trigonal Pd2Zn3 [P-3m1], (0001) in-plane biaxial strain of +2%
functional: SCAN
density of states within about 0.2 eV of the Fermi level: 0.350 states/eV per atom

MgHfNi4 [F-43m], -3.6% biaxial strain in the (001) plane, other dimensions held
functional: PBEsol
density of states within about 0.2 eV of the Fermi level: 0.619 states/eV per atom
energy relative to the unstrained cell: 46.62 meV/atom
mean in-plane stress, positive in tension: -17.13 GPa

rhombohedral Ti2V2C3 [R3m], at a pressure of 12 GPa
functional: MS0
remark: doubtful: the average over energy may be far from the value at the Fermi level itself, and can even change the other way
density of states within about 0.2 eV of the Fermi level: 0.369 states/eV per atom

IrGe [Pnma]
functional: r²SCAN
density of states within about 0.2 eV of the Fermi level: 0.523 states/eV per atom

monoclinic Re2MoTe6 [C2/m], at a pressure of 4 GPa
functional: r2SCAN+rVV10
density of states within about 0.2 eV of the Fermi level: 0.482 states/eV per atom

cubic Mg2NiCu [Fm-3m]
functional: r2SCAN-L
density of states within about 0.2 eV of the Fermi level: 0.428 states/eV per atom
mean Fermi velocity: 7.683 10⁵ m/s

monoclinic Pb2WTiO6 [C2/m]
functional: r2SCAN+rVV10
density of states within about 0.2 eV of the Fermi level: 0.370 states/eV per atom

tetragonal ScPt2Si2 [I4/mmm]
functional: PBEsol
density of states within about 0.2 eV of the Fermi level: 0.547 states/eV per atom

tetragonal TaPd [P4/nmm], (001) in-plane biaxial strain of +1.5%
functional: LDA+SOC
density of states within about 0.2 eV of the Fermi level: 0.622 states/eV per atom
mean Fermi velocity: 4.068 10⁵ m/s

rhombohedral Hf2Al2C [R-3m]
functional: r²SCAN
density of states within about 0.2 eV of the Fermi level: 0.464 states/eV per atom

MgPdRuGe2 [I-4m2]
functional: OFR2
density of states within about 0.2 eV of the Fermi level: 0.438 states/eV per atom

MoB3 [R-3m]
functional: HSE06
density of states within about 0.2 eV of the Fermi level: 0.088 states/eV per atom

monoclinic Ti2STe3 [Pm]
functional: optPBE-vdW
density of states within about 0.2 eV of the Fermi level: 0.419 states/eV per atom

cubic MgTiFe4 [F-43m], under uniaxial strain of +1% in the [111] direction
functional: LDA
density of states within about 0.2 eV of the Fermi level: 0.780 states/eV per atom
spin polarisation near the Fermi level: 4.11 %
largest spin moment on one atom: 1.357 μB
magnetocrystalline anisotropy (positive for an easy axis): -0.001 meV/atom
magnetocrystalline anisotropy per volume (positive for an easy axis): -0.016 MJ/m³
orbital moment of the most magnetic element: 0.037 μB

tetragonal Ba2IrHgN [P4/mmm]
functional: HISS
density of states within about 0.2 eV of the Fermi level: 0.399 states/eV per atom

tetragonal Ni2Ag3 [I4/mmm]
functional: rev-vdW-DF2
density of states within about 0.2 eV of the Fermi level: 0.839 states/eV per atom
spin polarisation near the Fermi level: -53.66 %
largest spin moment on one atom: 0.463 μB

tetragonal LiTiPb2O6 [I4/m]
functional: rMS-RPBEl
density of states within about 0.2 eV of the Fermi level: 0.299 states/eV per atom

cubic HfRu3C [Pm-3m], (110) in-plane biaxial strain of +1.6%
functional: WC
density of states within about 0.2 eV of the Fermi level: 0.304 states/eV per atom
energy relative to the unstrained cell: 11.38 meV/atom
mean in-plane stress, positive in tension: 8.513 GPa

monoclinic PdPtCu2O4 [P2/m], under uniaxial strain of -1% in the [001] direction
functional: PBEsol
density of states within about 0.2 eV of the Fermi level: 0.737 states/eV per atom
uniaxial stress, positive in tension: -2.995 GPa

tetragonal TaIr3Al2 [P4/mmm]
functional: r²SCAN
density of states within about 0.2 eV of the Fermi level: 0.258 states/eV per atom
shear modulus (Hill average): 144.1 GPa
Young's modulus (Hill average): 367.0 GPa
elastic constant C11: 473.6 GPa
elastic constant C12: 154.7 GPa
elastic constant C13: 186.4 GPa

tetragonal Ta2Ni2Au [P4/mbm]
functional: HISS
density of states within about 0.2 eV of the Fermi level: 0.620 states/eV per atom

tetragonal Hf3Pd5 [P4/mmm]
functional: PBEsol
density of states within about 0.2 eV of the Fermi level: 0.489 states/eV per atom
shear modulus (Hill average): 56.93 GPa
Young's modulus (Hill average): 154.4 GPa
elastic constant C11: 223.6 GPa
elastic constant C12: 179.1 GPa
elastic constant C13: 128.2 GPa

orthorhombic Sr2PtPdPb4 [Amm2]
functional: vdW-DF-C09
density of states within about 0.2 eV of the Fermi level: 0.401 states/eV per atom

monoclinic Zn2LaAuTe4 [P2/m], at a pressure of 2 GPa
functional: vdW-DF2
density of states within about 0.2 eV of the Fermi level: 0.227 states/eV per atom

SbGaSeTe2 [R3m]
functional: LDA
density of states within about 0.2 eV of the Fermi level: 0.185 states/eV per atom

trigonal PbGeSi [P-3m1], +2.4% (0001) biaxial strain, out-of-plane dimension fixed
functional: PBEsol
density of states within about 0.2 eV of the Fermi level: 0.532 states/eV per atom
energy relative to the unstrained cell: 9.852 meV/atom
mean in-plane stress, positive in tension: 2.469 GPa

tetragonal Ta2Ir [I4/mmm], under uniaxial strain of -2% in the [001] direction
functional: r²SCAN
density of states within about 0.2 eV of the Fermi level: 0.993 states/eV per atom
mean Fermi velocity: 3.387 10⁵ m/s
energy relative to the unstrained cell: 4.612 meV/atom
uniaxial stress, positive in tension: -4.225 GPa

orthorhombic Sc2PdGa2 [Amm2]
functional: AM05
density of states within about 0.2 eV of the Fermi level: 0.685 states/eV per atom

4H-Ag [P6_3/mmc], under uniaxial strain of -2% in the [11-20] direction
functional: PBEsol+SOC
density of states within about 0.2 eV of the Fermi level: 0.277 states/eV per atom
mean Fermi velocity: 13.53 10⁵ m/s

orthorhombic UPt2 [Cmcm]
functional: WC
density of states within about 0.2 eV of the Fermi level: 2.197 states/eV per atom
spin polarisation near the Fermi level: 61.31 %
largest spin moment on one atom: 1.082 μB

tetragonal PuGa [I4/mmm]
functional: PBEsol
density of states within about 0.2 eV of the Fermi level: 2.243 states/eV per atom
spin polarisation near the Fermi level: 81.33 %
largest spin moment on one atom: 5.253 μB

Y2AlSi [Amm2]
functional: HSE06
density of states within about 0.2 eV of the Fermi level: 0.501 states/eV per atom
mean Fermi velocity: 4.480 10⁵ m/s